Relaxed structures from a DFT study of the aqueous cleavage of the Sc-N bond of Sc(OH)2(H2O)-NHSc(OH)2(H2O) (a cluster model of ScN) by F⁻; 3 further explicit waters

They can include metastable forms and fragments. Learned potentials proposed many of the starting structures.

The products' complex (1 F, 15 H, 1 N, 9 O and 2 Sc atoms, charge -1, singlet), relaxed in B3LYP-D4 in a continuum of water:
28
pbc="F F F"
O -2.269 1.883 2.857
Sc -1.237 1.121 1.325
O -0.777 -0.713 2.124
O -2.181 0.257 -0.266
N -1.705 3.151 0.212
Sc 1.352 -1.815 -1.406
O -0.03 -2.341 0.291
O 2.456 -1.129 -2.942
O 2.684 -3.114 -0.616
F 0.291 -3.064 -2.501
O 2.103 -0.266 0.018
O 0.727 1.618 1.09
O -0.147 -0.167 -1.827
H -2.461 1.344 3.636
H -0.242 -0.784 2.927
H -1.321 3.172 -0.736
H -2.594 -0.605 -0.118
H -2.711 3.31 0.119
H -0.311 -1.698 1.04
H 3.114 -0.433 -2.814
H -1.327 3.971 0.694
H -0.406 -0.029 -2.749
H 2.695 -0.591 0.712
H 3.544 -3.205 -1.048
H 1.56 0.497 0.435
H 0.995 2.485 0.757
H -0.826 -2.835 0.049
H -0.978 -0.021 -1.26

The products' complex (1 F, 15 H, 1 N, 9 O and 2 Sc atoms, charge -1, singlet), relaxed in B3LYP-D4 in a continuum of water:
28
pbc="F F F"
O -1.358 2.472 2.174
Sc -0.632 0.671 1.665
O 0.393 -1.259 1.127
O -2.053 0.215 0.236
N 1.385 1.163 2.801
Sc 0.44 -0.951 -2.794
O 0.582 1.534 -0.012
O 0.051 1.036 -2.49
O -0.368 -2.01 -4.295
F 2.17 -0.638 -3.678
O -1.532 -1.205 -1.789
O -1.289 -0.381 3.253
O 1.229 -1.949 -1.2
H -1.822 -2.108 -1.592
H 0.093 -2.063 1.573
H 1.211 1.275 3.803
H -2.681 0.909 -0.01
H 2.084 0.422 2.711
H 1.542 1.641 0.042
H 0.546 1.673 -3.024
H 1.836 2.027 2.49
H 0.732 -1.541 0.203
H -1.779 2.639 3.027
H 0.182 -2.247 -5.054
H -1.754 0.073 3.969
H -1.76 -0.63 -0.953
H 0.369 1.35 -0.996
H 2.181 -2.121 -1.189

The reactants' complex (1 F, 15 H, 1 N, 9 O and 2 Sc atoms, charge -1, singlet), relaxed in B3LYP-D4 in a continuum of water:
28
pbc="F F F"
O 0.942 2.476 -2.23
Sc 0.908 1.514 -0.483
O 2.214 -0.167 -1.016
O 2.418 2.62 0.26
N -0.73 0.07 -1.133
Sc -0.711 -1.877 -0.179
O 0.377 -2.044 1.536
O -2.008 -3.281 -0.728
O 0.937 -2.378 -1.304
F -1.754 1.287 2.153
O 0.74 0.577 1.613
O -0.783 2.731 0.323
O -2.334 -0.946 1.082
H 0.275 2.331 -2.914
H 1.773 -1.087 -1.156
H 0.726 -0.427 1.641
H 2.762 2.497 1.155
H -1.628 0.553 -1.038
H 1.19 -2.568 1.504
H -1.754 -4.081 -1.207
H -0.594 -0.038 -2.143
H 3.023 -0.309 -0.504
H -0.14 0.829 1.989
H 0.824 -2.562 -2.248
H -0.551 3.608 0.663
H -2.722 -1.513 1.765
H -1.259 2.245 1.073
H -2.141 -0.059 1.528
